{"compound": "wurtzite AlN", "space_group": "P63mc, No. 186", "system": "nitrogen–nitrogen complex (N_i–N_i), charge +1, spin 1/2, about C1 symmetry, nucleus: N with 1 N at 1.40 Å and 3 Al at 1.88 to 1.93 Å, 1.4 Å from the atom with the most spin", "method": "DFT-HSE06", "principal ¹⁴N hyperfine value (smallest in size) [MHz]": -3.32, "principal ¹⁴N hyperfine value (middle in size) [MHz]": -3.58, "principal ¹⁴N hyperfine value (largest in size) [MHz]": 7.21, "core-polarization part of the isotropic ¹⁴N hyperfine coupling [MHz]": -2.70}
{"compound": "wurtzite GaN", "space_group": "P63mc, No. 186", "system": "palladium substitutional on gallium, charge +1, spin 1, about C3v symmetry, nucleus: N with 1 Pd at 1.97 Å and 3 Ga at 2.00 Å, 1.97 Å from the atom with the most spin", "method": "DFT-HSE06", "principal ¹⁴N hyperfine value (smallest in size) [MHz]": -2.70, "principal ¹⁴N hyperfine value (middle in size) [MHz]": 3.20, "principal ¹⁴N hyperfine value (largest in size) [MHz]": 3.20, "core-polarization part of the isotropic ¹⁴N hyperfine coupling [MHz]": -0.06}